Calculated properties

Task: estimate the PBE+D3(BJ) result for Ga₈Te₂Se₅S in P3m1 (uniaxial [11-20] strain of -1.5%, laterally clamped).
Answer: calculated direct band gap 0.308 eV

Task: estimate the r2SCAN meta-GGA result for ordered Cd₀.₅Hg₀.₅Se in P3m1 ((0001) plane strained biaxially by -1%) (remark: doubtful: the gap is so narrow that the bands may be crossed or inverted).
Answer: calculated direct band gap 0.095 eV